DFT results

DFT-r2SCAN run on AgVF6 (R-3), neutral Ag vacancy, 32-atom cell finished: net spin magnetisation per cell = 1 Bohr magnetons, highest spin magnetic moment among all atomic sites = 0.262 Bohr magnetons
DFT-HSE06 run on CaAg2Ga2 (P4/nmm), (100) surface, 6.4 Å film (remark: doubtful: it includes the strain energy of another functional's geometry) finished: specific surface energy = 0.85 J/m^2
DFT-PBEsol run on ScMnSi (P4/nmm) finished: C13 = 78.85 GPa, C33 = 213.1 GPa, C44 = 69.25 GPa, highest spin magnetic moment among all atomic sites = 1.933 Bohr magnetons, ν_VRH = 0.279
DFT-r2SCAN run on ScBiSe3 (P21/m) finished: atomic volume = 28.3 Å³ per atom
DFT-r2SCAN run on MgPd₃O₆ (Cmmm), Cu substitutional on Pd (CuPd) (6-fold site), substituted fraction x = 1/12 finished: energy of substitution = 0.67 eV
DFT-r2SCAN run on NiAuIn₂ (P3̄m1), (101̄0) slab, 14.4 Å slab finished: specific surface energy = 0.86 J/m^2
DFT-PBEsol run on Ti₆CuZn (P4/mmm), neutral Ti vacancy (VTi) (next to 8 Ti and 4 Zn), 32-atom host supercell finished: D(E) averaged from about 0.4 eV below to about 0.4 eV above EF = 1.397 states/eV per atom
r²SCAN+rVV10 run on Ag₂CdSiS₃Se (Cm), (010) slab, 15.7 Å slab finished: ionization potential (IP) = 6.15 eV
HISS run on KNaMoO₂F₄ (P4/nmm), (100) slab, 12.0 Å slab (remark: doubtful: the cells may differ in a second way, such as a distortion that only some of them made, so their differences needn't come from the stated change) finished: calculated energy gap = 5.36 eV
DFT-PBEsol run on SrAg3Ga (I4mm), (100) surface, 4.7 Å film finished: specific surface energy = 0.79 J/m^2
MACE-MPA-0 (machine-learned potential) run on LiFeTi₂O₆ (R3) (remark: not the ground state) finished: C44 = 46.63 GPa, ν_VRH = 0.302, polycrystalline P-wave velocity = 7.314 km/s, transverse elastic wave velocity in the polycrystal = 3.894 km/s, Debye temperature from elastic constants = 593.0 K
DFT-PBEsol run on ZnIn₂SSe₃ (P1), Sb substitutional on Se (SbSe) (site 2 of 3), substituted fraction x = 1/15 (remark: doubtful: the moment doesn't fit the electron count, so bands are partly filled on this k-mesh) finished: calculated largest spacing between adjacent energy levels near the Fermi level = 0.215 eV, calculated energy of the lowest unoccupied state relative to the highest occupied state = 0.000 eV
DFT (LDA) run on SrMg₂WN₄ (Pmn2₁), neutral N vacancy (VN) (3-fold site), 32-atom host supercell finished: net spin magnetisation per cell = 0.996 Bohr magnetons, highest spin magnetic moment among all atomic sites = 0.412 Bohr magnetons
DFT-HSE06 run on ordered Ta₀.₅Nb₀.₅C (P4/nmm) finished: D(E) averaged from about 0.2 eV below to about 0.2 eV above EF = 0.274 states/eV per atom
rev-vdW-DF2 run on In2GaTeSe2 (P3m1), Si substituting for Ga (next to 1 In and 3 Se), 16.7% Si (remark: doubtful) finished: net spin magnetisation per cell = 0.244 Bohr magnetons, highest spin magnetic moment among all atomic sites = 0.023 Bohr magnetons
DFT-PBEsol run on ordered InTe₀.₅Se₀.₅, neutral Te-on-Se antisite defect (TeSe) in a sheet, 36-atom simulation cell, with respect to the elemental phases finished: E_f = 0.33 eV
DFT-PBEsol run on Mn₃Ni (P6₃/mmc), (101̄0) slab, 8.5 Å slab finished: work function φ = 4.89 eV
SevenNet-0 (machine-learned potential) run on Sc6Ru5Ge (Immm) finished: VRH shear modulus G = 37.24 GPa, Hill-averaged Young's modulus = 102.6 GPa, ν_VRH = 0.378, polycrystalline P-wave velocity = 5.199 km/s, transverse elastic wave velocity in the polycrystal = 2.306 km/s, Debye temperature from elastic constants = 302.8 K
DFT-HSE06 run on Mg₆Ga₂N (Fm3̄m), (111) slab, 19.8 Å slab (remark: doubtful: it includes the strain energy of another functional's geometry) finished: specific surface energy = 0.70 J/m^2
DFT-HSE06 run on MnPt₆Zn₅ (Cmmm), (010) slab, 18.1 Å slab (remark: not the ground state) finished: calculated energy gap = 0.00 eV
DFT (LDA) run on ordered Ga₀.₈Al₀.₂As (Cm) finished: hole conductivity effective mass (directional harmonic mean) = 0.088 m₀
DFT-HSE06 run on Sc₆ZnAl₅ (Cmmm), (010) slab, 7.1 Å slab finished: calculated energy gap = 0.00 eV
r²SCAN+rVV10 run on Na2PbMnBr6 (R3), neutral Na vacancy (site 1 of 2), 30-atom cell, from the pure elements (remark: doubtful: it includes the strain energy of another functional's geometry) finished: E_f = 3.92 eV
PET-OMat-S (machine-learned potential) run on FeIn2S4 (I-42m), neutral S interstitial, 35-atom cell, from the pure elements finished: E_f = 1.40 eV
DFT-r2SCAN run on CaFe2SiP, (100) film, about 8 Å thick, with Sr for the outermost Ca finished: D(E) averaged from about 0.2 eV below to about 0.2 eV above EF = 0.406 states/eV per atom, near-EF spin polarization = -14.33 %, highest spin magnetic moment among all atomic sites = 2.471 Bohr magnetons
vdW-DF3-opt2 run on RhNi₄Al₅ (P4/mmm), (110) slab, 8.2 Å slab (remark: doubtful: it includes the strain energy of another functional's geometry) finished: specific surface energy = 1.83 J/m^2
HSE06+D3 run on ordered MoS₀.₅SeTe₀.₅ (Cm), 2D sheet, thickness of 3 layers finished: average nearest-neighbor distance ⟨dNN⟩ = 2.476 Å, thickness d from the bottommost to the topmost atom = 16.96 Å, mean interlayer distance = 6.732 Å
DFT-PBEsol run on Ti₅IrGa₂ (I4/mmm), (100) slab, 11.3 Å slab finished: D(E) averaged from about 0.2 eV below to about 0.2 eV above EF = 1.066 states/eV per atom
vdW-DF3-opt1 run on Cu₂ZnGeS₂Se₂ (Pmn2₁), (010) slab, 13.2 Å slab (remark: doubtful: it includes the strain energy of another functional's geometry) finished: specific surface energy = 0.33 J/m^2
DFT-PBEsol run on CoPtZn₂ (P4/mmm) finished: D(E) averaged from about 0.4 eV below to about 0.4 eV above EF = 0.781 states/eV per atom, near-EF spin polarization = -59.14 %, highest spin magnetic moment among all atomic sites = 0.967 Bohr magnetons
DFT-r2SCAN run on Hf₅Si₃ (P6₃/mcm), vanadium substitutional on Si, substituted fraction x = 1/12 finished: energy of substitution = 2.95 eV
MACE-MPA-0 (machine-learned potential) run on MgNiSi (P4/nmm), neutral Si-on-Mg antisite defect (SiMg), 48-atom simulation cell, with respect to the elemental phases finished: E_f = 0.97 eV